Computed values

Task: estimate the PBE-D3(BJ) result for the CAN-structured SiO2 molecular sieve under 1.5 bar at 365 K.
Answer: energy relative to quartz 10.4 kJ/mol per T

Task: estimate the DFT-r2SCAN result for CsRh2P2 (space group I4/mmm).
Answer: net spin moment 0.00 μ_B/atom